First-principles data

tetragonal Ta5Ga3 in I4/mcm by DFT-r2SCAN → volume per atom 16.6 Å3/atom